1. yttrium disulfide (YS2) [C2/m]: r²SCAN+D3(BJ) mean electronic relative permittivity 6.215, long-wavelength refractive index (mean over directions) 2.493
2. Be4TeSe3 [Amm2]: HLE16 mean electronic relative permittivity 5.151, long-wavelength refractive index (mean over directions) 2.270